According to r²SCAN+D3(BJ)-ATM, a Se<sub>S</sub> center (next to 4 Ag and 2 Y) in monoclinic CaYAgS<sub>3</sub> (space group C2/m, no. 12) (site fraction 1/18) (remark: doubtful: this method may have relaxed the cell to another structure than the given one) has a ΔE<sub>sub</sub> of 0.37 eV. According to SG4, Si substituting for C in Hf3AlCN (space group P-3m1) (1 in 8) (remark: doubtful: it includes the strain energy of another functional's geometry) has a ΔE<sub>sub</sub> of 3.59 eV. At the hybrid DFT (HSE06) level, a P<sub>O</sub> center (site 4 of 5) in triclinic LiHFeAsO<sub>5</sub> (space group P-1, no. 2) (site fraction 1/20) (remark: not the ground state; doubtful: it includes the strain energy of another functional's geometry) shows a ΔE<sub>sub</sub> of 5.24 eV. According to TM, As substituting for Ga in InGaZnO4 (space group R3m) (1 in 4) (remark: doubtful: it includes the strain energy of another functional's geometry) has a ΔE<sub>sub</sub> of 3.43 eV. According to SevenNet-0 (machine-learned potential), Mn substituting for Mo in MoFe4Pt (space group F-43m) (1 in 4) has a ΔE<sub>sub</sub> of 1.17 eV. According to PET-OMat-S (machine-learned potential), an Ir<sub>Pt</sub> center (site 2 of 4) in tetragonal Sc<sub>2</sub>NbPt<sub>9</sub> (space group P4/mmm, no. 123) (site fraction 1/18) has a ΔE<sub>sub</sub> of 0.70 eV. According to mBEEF, a Zn<sub>Ga</sub> center (site 3 of 4) in rhombohedral In<sub>3</sub>Ga<sub>4</sub>P<sub>5</sub>As<sub>2</sub> (space group R3m, no. 160) (site fraction 1/12) (remark: doubtful: it includes the strain energy of another functional's geometry) has a ΔE<sub>sub</sub> of 0.76 eV. According to mBEEF, a Cu<sub>Co</sub> center in tetragonal Co<sub>2</sub>Al<sub>3</sub> (space group I4/mmm, no. 139) (site fraction 1/10) (remark: doubtful: it includes the strain energy of another functional's geometry) has a ΔE<sub>sub</sub> of 1.10 eV. At the PET-OMat-S (machine-learned potential) level, a Zn<sub>Ti</sub> center in anatase (titanium(IV) oxide) (site fraction 1/10) shows a ΔE<sub>sub</sub> of 8.58 eV. At the PET-OMat-S (machine-learned potential) level, a Cd<sub>Au</sub> center (site 1 of 3) in orthorhombic La<sub>2</sub>Au<sub>4</sub>Ga<sub>3</sub>Si (space group C222, no. 21) (site fraction 1/12) shows a ΔE<sub>sub</sub> of 0.57 eV. At the r²SCAN+SOC level, an Au<sub>Ru</sub> center (next to 8 Al, 2 Co, 1 Ni and 3 Ru) in orthorhombic Ru<sub>3</sub>CoNi<sub>2</sub>Al<sub>6</sub> (space group Amm2, no. 38) (site fraction 1/6) shows a ΔE<sub>sub</sub> of 0.79 eV. According to PET-OMat-S (machine-learned potential), W substituting for Ga in B2 CoGa (space group Pm-3m) (1 in 16) has a ΔE<sub>sub</sub> of 0.96 eV.